Compound & Space group & Case & Functional & Remark & V/N [Å3/atom] \\
\hline
Ga$_3$InAs$_4$ & Cm, no. 8 & - & PET-OMAD-S (machine-learned potential) & - & 24.0 \\
MgSr$_2$As$_2$ & Cmc2$_1$, no. 36 & - & PET-OMat-S (machine-learned potential) & - & 29.3 \\
Al$_5$As$_3$Sb$_2$ & Imm2, no. 44 & - & DFT-r2SCAN & doubtful: two programs disagree under PBEsol & 25.3 \\
Al$_3$RuWTi & Amm2, no. 38 & - & DFT-r2SCAN & - & 14.8 \\
HfZrV10 & C2/m & - & MACE-MPA-0 (machine-learned potential) & - & 15.0 \\
GeSiO$_4$ & I$\bar{4}$, no. 82 & - & DFT-PBEsol & - & 15.5 \\
Cd$_4$S$_3$Se & P3m1, no. 156 & - & DFT-r2SCAN & - & 26.2 \\
InAg$_5$F$_8$ & C2/m, no. 12 & - & DFT-PBEsol & - & 15.6 \\
AlNi$_5$As & P4/mmm, no. 123 & - & DFT-PBEsol & - & 11.7 \\
Al$_2$Ag$_2$Mg & C2/m, no. 12 & ε$_{biax}$ = +1.2% in the (001) plane & EAM (force field) & doubtful: it relaxed to a cell whose proportions differ from the given one's by over 8% & 18.6 \\
Al$_4$CuNi$_2$ & I4/mmm, no. 139 & - & DFT-r2SCAN & - & 13.5 \\
CdBr$_2$ & P3m1, no. 156 & - & rVV10 & - & 29.4 \\